Calculations on V2O5 in P21/c with rVV10 yield a lattice parameter along the a axis of 5.127 Å, a unit cell dimension b of 5.472 Å, a lattice parameter c of 8.022 Å and an angle β between the conventional lattice vectors a and c of 114.6 deg. Calculations on Eu substituting for Sr in Sr2Mg5In3 in C222 (1 out of 6) with PBEsol yield a lattice parameter along the a axis of 6.456 Å, a unit cell dimension b of 6.487 Å, a lattice parameter c of 13.26 Å, an average bond length at the dopant site (16 nearest neighbors) of 3.771 Å and a relative change in mean atomic volume of -0.696 %. Calculations on As substituting for Si in Pd13Si2 in P-1 (1 in 4) with r2SCAN yield a lattice parameter along the a axis of 5.024 Å, a unit cell dimension b of 6.477 Å, a lattice parameter c of 7.475 Å, an average bond length at the dopant site (7 nearest neighbors) of 2.485 Å and a relative change in mean atomic volume of 0.813 %. Calculations on Cd substituting for Ag in Ag3VS3Se in R3m (1 out of 12) with HSE06 yield a lattice parameter along the a axis of 8.782 Å, a lattice parameter c of 10.31 Å, an average bond length at the dopant site (4 nearest neighbors) of 2.560 Å and a relative change in mean atomic volume of 1.103 %. With r2SCAN, we obtain for Sb substituting for Te (site 3 of 7) in Cd7ZnSeTe7 in Cm (1 out of 21) a lattice parameter along the a axis of 7.876 Å, a unit cell dimension b of 4.549 Å, a lattice parameter c of 30.05 Å, an average bond length at the dopant site (4 nearest neighbors) of 2.766 Å and a relative change in mean atomic volume of -0.155 %. With r2SCAN, we obtain for Ga substituting for B in Mg2B in P-3m1 (1 out of 18) a lattice parameter along the a axis of 3.189 Å, a lattice parameter c of 11.07 Å, an average bond length at the dopant site (3 nearest neighbors) of 2.032 Å and a relative change in mean atomic volume of 2.776 %. Calculations on BaAl2Sn2 in I4/mmm with PBEsol yield a lattice parameter along the a axis of 4.669 Å, a lattice parameter c of 12.35 Å, a mass per unit volume of 5.287 g/cm^3, a ⟨dNN⟩ of 2.960 Å and a smallest interatomic separation of 2.786 Å. With r2SCAN, we obtain for Ni substituting for vanadium in VNbO4 in C2/c (1 out of 4) a lattice parameter along the a axis of 6.480 Å, a unit cell dimension b of 10.21 Å, a lattice parameter c of 4.845 Å, an average bond length at the dopant site (6 nearest neighbors) of 2.045 Å and a relative change in mean atomic volume of -0.731 %. With PBEsol, we obtain for Fe substituting for Ni (6-fold site) in MnNi5Se8 in I-4m2 (1 out of 10) (remark: doubtful) a lattice parameter along the a axis of 6.980 Å, a lattice parameter c of 9.876 Å, an average bond length at the dopant site (6 nearest neighbors) of 2.350 Å and a relative change in mean atomic volume of 0.929 %. With PBEsol, we obtain for S substituting for O (site 5 of 7) in β-BaV2P4O14 (1 out of 28) a lattice parameter along the a axis of 6.296 Å, a unit cell dimension b of 6.306 Å, a lattice parameter c of 7.956 Å, an average distance from the impurity site to its closest neighbour of 2.006 Å and a relative change in mean atomic volume of 3.142 %. Calculations on a thin (110)-oriented layer of ZrRhCuIn (with a thickness of about 9 Å) with PBEsol yield a lattice parameter along the a axis of 4.531 Å, a unit cell dimension b of 6.408 Å, a ⟨dNN⟩ of 2.672 Å and a separation of the outermost nuclei along the surface normal of 7.039 Å. Calculations on Zr substituting for Cr in C15 NbCr2 in Fd-3m (1 in 16) with r2SCAN yield a lattice parameter along the a axis of 6.987 Å, an average bond length at the dopant site (6 nearest neighbors) of 2.605 Å and a relative change in mean atomic volume of 3.210 %. Calculations on In3AlSb4 in I-42m with r2SCAN yield a lattice parameter along the a axis of 6.463 Å and a lattice parameter c of 12.88 Å. Calculations on MgCd3Te4 in I-42m with r2SCAN yield a lattice parameter along the a axis of 6.535 Å and a lattice parameter c of 13.07 Å. Calculations on Sr2Ni4SnAs3 in P-4m2 with r2SCAN yield a lattice parameter along the a axis of 4.242 Å and a lattice parameter c of 9.960 Å. Calculations on La8P3NTe4 in R-3m with r2SCAN yield a lattice parameter along the a axis of 8.575 Å and a lattice parameter c of 22.28 Å. With r2SCAN, we obtain for Bi substituting for Te in chalcopyrite AgInTe2 (1 out of 16) (remark: doubtful: the k-mesh, or the interpolation on it, may be too coarse) a lattice parameter along the a axis of 6.553 Å and a lattice parameter c of 12.77 Å. With r2SCAN, we obtain for Ag substituting for Pd in Hf2PdCu2 in P4/mbm (1 out of 6) a lattice parameter along the a axis of 6.878 Å, a lattice parameter c of 3.452 Å, an average bond length at the dopant site (4 nearest neighbors) of 2.709 Å and a relative change in mean atomic volume of 0.655 %. Calculations on ZrTi2Fe3 in P4/mmm with r2SCAN yield a lattice parameter along the a axis of 3.007 Å and a lattice parameter c of 9.076 Å. Calculations on Sn substituting for Si (site 3 of 5) in Ge2Si5 in C2/m (1 out of 30) with r2SCAN yield a lattice parameter along the a axis of 17.03 Å, a unit cell dimension b of 3.916 Å, a lattice parameter c of 9.564 Å, an average bond length at the dopant site (4 nearest neighbors) of 2.555 Å and a relative change in mean atomic volume of 1.417 %. Calculations on Sn4Ge3Si9 in Pm with r2SCAN yield a lattice parameter along the a axis of 7.079 Å, a unit cell dimension b of 4.074 Å and a lattice parameter c of 13.46 Å. With r2SCAN, we obtain for BaV2P2 in I4/mmm a lattice parameter along the a axis of 3.815 Å and a lattice parameter c of 13.57 Å. Calculations on Nb2VAu in P4/mmm with r2SCAN yield a lattice parameter along the a axis of 3.241 Å and a lattice parameter c of 6.368 Å. Calculations on Ta substituting for Mo (site 2 of 2) in MoN in P63/mmc (1 out of 16) with r2SCAN yield a lattice parameter along the a axis of 2.850 Å, a lattice parameter c of 11.41 Å, an average bond length at the dopant site (6 nearest neighbors) of 2.144 Å and a relative change in mean atomic volume of 0.497 %.